DFT results

* 3R-MoS<sub>2</sub> in R3m, #160, Zn interstitial: DD-RSH-CAM r<sub>min</sub>(Zn–S), charge state q = +2 2.41 Å, r<sub>min</sub>(Zn–S), charge state q = +1 2.42 Å